Calculated properties

compound & symmetry & case & theory & remark & result \\
\hline
vacuum-separated HfO₂ (101) slab containing 6 cation planes and constructed from the tetragonal structure (space group P42/nmc) & - & Miller indices referred to a 3.6 × 3.6 × 5.2 Å cell, clean surfaces, 2 La substituting for Hf and 1 O vacancy per 45 Å² cell, dopants in the central layers & r2SCAN+rVV10 & not checked against measurements; includes the doped film's leaving its phase & average effective coordination number of La 7.75; average La bond length 2.447 angstrom; mean Bader charge qB of lanthanum 2.16 e; nearest-neighbor La–La distance 3.67 angstrom; min. V_O–La spacing 4.03 angstrom; mean bond-vector change far from the dopant atoms 0.51 angstrom \\
gaseous MoH5⁺ & - & triplet, rearranged, cation of: molybdenum pentahydride & B2GP-PLYP-D3(BJ)//ωB97X-D3(BJ) & the singlet is spin-contaminated, so the true gap is probably about twice this & S–T gap E_singlet − E_triplet (without ZPVE) 0.41 eV \\
a Ga dangling bond (backed by two As and one O) near the interface of Al2O3 on Ga-terminated GaAs(001) & - & 0.5 Å into the GaAs from interface 2, the lower cation-terminated (001) face of GaAs against Al2O3, total charge 0, reaction: Ga-H → bare Ga + H in a nearby bond & DFT-r2SCAN & one path at one site in one model; not checked against measurements & forward barrier height 2.50 eV; reverse barrier 0.24 eV; reaction energy 2.26 eV \\
F atom loss from gaseous C₃F₃ to form CFCCF & - & parent molecule: trifluoropropargyl radical & CCSD(T)//ωB97X-D3(BJ) & not checked against measurements; a ground state's spin is unsure & BDE at 0 K 4.57 eV \\
single Nb-for-Al substitution in the surface plane of IrAl(110) with mixed Al/Ir termination & - & - & RPBE on rescaled rev-vdW-DF2 geometries & the same calculation in rev-vdW-DF2 missed its lab check on pure metals & Nb-for-Al substitution energy vs. solid niobium and aluminum 0.84 eV; segregation energy E_seg with respect to the same type of site at a depth of 4.4 Å (negative if this site is favoured) -0.70 eV \\
RhAl & Pm-3m & antiphase boundary on (110), with a shift of 1/2[1-11], after sliding sideways from the ideal structure & DFT-r2SCAN & rough & expansion normal to the fault plane 0.20 angstrom \\
samarium-doped HfO₂, antipolar orthorhombic phase (Pbca), 12.5% of cation sites doped, 3.12% of oxygen sites vacant as compensation & - & fully relaxed, single Hf₂₈Sm₄O₆₂ SQS & r2SCAN+rVV10 & - & Q_Bader(Sm), mean 2.21 e; Q_Bader(Hf), mean 2.72 e; Q_Bader(O), mean -1.37 e \\
hexagonal SiC (4H, P6₃mc) with 1.3×10²¹ Al atoms/cm³ occupying 2.78% of the Si positions & - & ordered neutral h-site dopants, 4 C neighbors, undoped-host lattice (r2SCAN), site sym. 3m, w/o SOC & TASK on r2SCAN geometries & the same calculation in HSE06 missed its lab check; another form is close in energy, and other methods may prefer it & calculated shift in band-gap energy when the undoped host is given as many holes, balanced by a uniform negative background charge 0.035 eV; optical mass m_opt with the acceptors replaced by host atoms and jellium at the same hole count 1.02 mₑ; unscreened plasma frequency ħω_p (undoped host, same hole density, compensating jellium) 1.35 eV \\
reaction MoH2Cp2* + O* → MoH2(Cp)* + cyclo[CH(O)CHCHCHCH]* on Mo(321) & - & - & harmonic transition-state theory on optB88-vdW//rev-vdW-DF2 & the same calculation in rev-vdW-DF2 missed its lab check on barriers; only an estimate, as no saddle converged & log10 of the site-normalized forward rate constant in s⁻¹ at unit coverages, 200 °C -12.1; log10 of the site-normalized forward rate constant in s⁻¹ at unit coverages, 300 °C -7.7; log10 of the site-normalized forward rate constant in s⁻¹ at unit coverages, 400 °C -4.7; log10 of the backward rate constant in site⁻¹ s⁻¹ at 300 °C and unit coverages -3.2 \\
gas-phase reaction ScCp2(tBu) → ScCp2 + tBu & - & - & a collision-limit estimate on ωB97M(2)//PBE0-D3(BJ) & not checked against measurements & log10 of an upper bound on the high-pressure rate constant in s⁻¹ at 200 °C -2.7; log10 of an upper bound on the high-pressure rate constant in s⁻¹ at 300 °C 1.4; log10 of an upper bound on the high-pressure rate constant in s⁻¹ at 400 °C 4.2 \\
monoclinic ZrO2 & P21/c & Mg on Zr's site, charge -2, no free-carrier scattering, 1e20 defects/cm³, 300 K, relaxation-time approximation & HSE06 (partly with r2SCAN force constants) + T-matrix and Boltzmann transport & the same calculation in r2SCAN missed its lab check on dopants that give free carriers; the defect's scattering is probably a little low; the host's anharmonic force constants fit less well than usual & vibrational frequency below which modes carry 50% of the phonon heat flux 2.7 THz; phonon MFP at 50% thermal conductivity accumulation 27 nm \\
isolated neutral Ca–Pb atom pair & - & lowest state identified, atoms colliding head-on, vs. initial relative kinetic energy & scalar-relativistic Hartree-Fock & not checked against measurements & closest-approach distance at 300 eV 0.898 angstrom; closest-approach distance at 1000 eV 0.647 angstrom; closest-approach distance at 3000 eV 0.4547 angstrom \\
diamond cubic silicon & Fd3̄m & C_Si defect, neutral charge state & DFT-r2SCAN & - & d_C–Si (4 nearest Si) 2.02 angstrom; C–Si stretching force constant for the 4 nearest Si neighbors 5.2 eV/Å² \\
gaseous SiClBr2 & - & name: dibromochlorosilyl radical & ωB97M-V without VV10//ωB97X-D3(BJ) & - & molecular dipole moment 0.56 D \\
tetragonal Ni₈Bi₈SI & P4 & r2SCAN-relaxed structure & LAK & - & vF (Fermi-surface average) 3.33 ×10⁵ m/s \\
electron-impact ion-pair formation from gas-phase BiH₃ giving BiH₂⁺ and H⁻ & - & - & ωB97M-V//ωB97X-D3(BJ) & not checked against measurements & thermochemical threshold Eth(0 K) 9.88 eV \\
a-Ta₂O₅ slab with 4.7 surface OH per nm² & - & reaction [C4H9S]* + Ru(tmm)(CO)3 → [C4H9S]Ru(tmm)(CO)2* + CO (Ru(tmm)(CO)3 = tricarbonyl(trimethylenemethane)ruthenium) at a full inhibitor layer of butanethiol (bound by BuSH + OH* → C4H9S* + H2O; 3.1 per nm²), less one molecule per cell,, slab cell with a surface area of 1.27 nm² & HSE06-D3(BJ)//r2SCAN+rVV10 & not checked against measurements; an unconfirmed saddle; one patch of a glass that a learned potential made; the slab has a lower form & apparent barrier (transition state vs. separated reactants) 1.10 eV; activation barrier from the adsorbed state 2.19 eV \\
amorphous Ga₂O₃ & - & O atom (bonded to 3 Ga; 3.22 Å from the defect) at an O vacancy holding one H (charge -1; as H on metal; the missing O was bonded to 3 Ga; nearest metals Ga at 1.3 Å, Ga at 1.8 Å, Ga at 2.5 Å, Ga at 3.0 Å and Ga at 3.1 Å) & DFT-r2SCAN & such values missed their lab check; a learned potential made the glass; metals trap two of the electrons, and in HSE06 such forms are almost never as stable as charge +1 & NQCC C_Q for ¹⁷O 5.50 MHz; asymmetry parameter η of the electric field gradient tensor 0.70 \\
Cl atom loss from gaseous HfCl₃(NSi₂H₆) to form HfCl₂(NSi₂H₆) & - & - & B2GP-PLYP-D3(BJ)//ωB97X-D3(BJ) & not checked against measurements & BDE at 0 K 5.34 eV \\
cubic gallium(III) arsenide & F4̄3m & As on Ga's site at the As core of the 90° Shockley partial, Burgers vector 1/6⟨112⟩, line along ⟨110⟩, glide plane (111), core structure: glide set, with the double-period reconstruction, one defect per 16.0 Å of line & DFT-r2SCAN & - & nearest-neighbour distance of As in the bulk, charge state +1 2.55 angstrom; net charge on the arsenic atom from Löwdin population analysis, for the bulk defect with total charge +1 0.22 e; Hirshfeld magnetic moment of As in the bulk in charge state +1 0.07 Bohr magnetons \\
polar orthorhombic (Pca21) ZrO2 with Al on 6.25% of the cation sites and F on 3.12% of the anion sites & - & stress-free, one quasi-random Zr30Al2O62F2 cell, single domain, axis 1 the long one and 3 along the polarization as counted from fluorite & DFT-HSE06 & not checked against measurements & stiffness tensor element c11 293 GPa; stiffness tensor element c22 388 GPa; stiffness tensor element c33 391 GPa; stiffness tensor element c23 131 GPa; stiffness tensor element c13 84 GPa; stiffness tensor element c12 112 GPa \\
isolated neutral Tc–Te atom pair & - & lowest electronic state found, relative to the separated-atom limit & scalar-relativistic CCSD(T) & not checked against measurements & V(r = 0.35 Å) 8632.7 eV; V(r = 0.4 Å) 5942.4 eV; V(r = 0.45 Å) 4281.6 eV; V(r = 0.5 Å) 3186.7 eV; V(r = 0.6 Å) 1828.8 eV; V(r = 0.7 Å) 1053.9 eV \\
4H-silicon carbide & - & Va_Si-Cl_C associate, 4H polytype, charge +1, spin 1, on the hexagonal site of Si and the quasi-cubic site of C, about Cs symmetry, nucleus: Cl with 3 Si at 2.26 to 2.29 Å, part of the defect, 3.05 Å from the atom with the most spin & DD-PBE0 on HSE06 geometries & - & CQ(³⁵Cl) 20.6 MHz; integrated spin magnetization in the atom's Voronoi volume 0.022 electrons \\
initially bare α-Al2O3(0001), after replacing 10.2 O per nm² by 2 F each & - & 1.37 nm² cell & r2SCAN+rVV10 & a rebuilt layer, which a real surface needn't reach & surface-modification-induced change in vacuum level relative to the electrostatic potential at the slab center 2.88 eV \\
rocksalt-structured AlN with 8.33% of its cation sites taken by Mg and 8.33% by Si & - & fully relaxed, single Al₄₀Mg₄Si₄N₄₈ SQS & DFT (LDA) & the same calculation in r2SCAN+rVV10 missed its lab check & energy relative to the wurtzite-type (B4) structure 182.4 meV per formula unit \\
CH₃C(CH₂)CH₃* → CH₃C(CH₂)CH₂* + H* on the Si-terminated tetragonal MoSi₂(112) surface & - & - & harmonic transition-state theory on rev-vdW-DF2 & this method missed its lab check on barriers & log10 of the forward rate coefficient in s⁻¹ at 200 °C 7.6; log10 of the forward rate coefficient in s⁻¹ at 300 °C 8.7; log10 of the forward rate coefficient in s⁻¹ at 400 °C 9.4; log10 of the backward rate constant in site⁻¹ s⁻¹ at 300 °C and unit coverages 6.2; log10 of the reactive sticking probability at 300 °C -0.1 \\
the reaction Co(CH2CHCH)* → Co* + CH2CHCH* on Al/Co-terminated CoAl(110) & - & - & optB88-vdW//rev-vdW-DF2 & this method puts whole depositions too far uphill; the program warned about an electronic state & energy of reaction with all species adsorbed separately -0.07 eV \\
gaseous HfF(NH3)⁺ & - & singlet, cation of: amminefluorohafnium & ωB97X-D3(BJ) & - & Hirshfeld partial charge on hafnium 0.83 e; Hirshfeld partial charge on fluorine -0.21 e; Hirshfeld partial charge of the ammonia ligand 0.39 e \\
tetragonal (P42/nmc) HfO₂ co-doped with 3.12 at.% Gd and 3.12 at.% Nb (cation basis) & - & fully relaxed, single Hf₃₀GdNbO₆₄ SQS & r2SCAN+rVV10 & - & cell volume per cation 33.18 Å3 \\
van der Waals stack of two oppositely oriented ZrSe₂ monolayers in the AbC AcB arrangement & - & stacking listed bottom to top, anions in uppercase, symmetric dual-gate doping, electronic temperature 300 K, fixed atomic positions & rev-vdW-DF2 & not checked against measurements & layer-resolved hole fraction (layer 1 from the bottom, nh = 3×10¹³ cm⁻²) 0.58; layer-resolved hole fraction (layer 2 from the bottom, nh = 3×10¹³ cm⁻²) 0.42; layer-resolved hole fraction (layer 1 from the bottom, nh = 1×10¹³ cm⁻²) 0.67; layer-resolved hole fraction (layer 2 from the bottom, nh = 1×10¹³ cm⁻²) 0.33; layer-resolved hole fraction (layer 1 from the bottom, nh = 0.3×10¹³ cm⁻²) 0.75; layer-resolved hole fraction (layer 2 from the bottom, nh = 0.3×10¹³ cm⁻²) 0.25 \\
amorphous In-Ga-Zn oxide (In:Ga:Zn = 1:1:2) & - & O atom (bonded to 2 Ga and 1 Zn; 2.77 Å from the defect) at interstitial H (charge -1; as a hydroxyl; nearest metals Zn at 2.4 Å, Ga at 2.6 Å, Ga at 2.7 Å, Zn at 3.0 Å and Ga at 3.0 Å) & HSE06 on r2SCAN geometries & such values missed their lab check; a learned potential made the glass; metals trap two of the electrons, and in HSE06 such forms are almost never as stable as charge +1 & NQCC C_Q for ¹⁷O 5.60 MHz \\
W(CO)₅(ads) → W(CO)₄(ads) + CO(ads) on Si-terminated t-WSi₂(112) & - & - & rev-vdW-DF2 & - & stretched W-C bond length in the TS geometry (bond breaking) 2.99 angstrom; rigid-slab imaginary frequency at the first-order saddle point, given as a positive number 71 cm-1; Q_ads^TS (Bader, net) -0.78 e; ZPE correction to the forward barrier -0.01 eV \\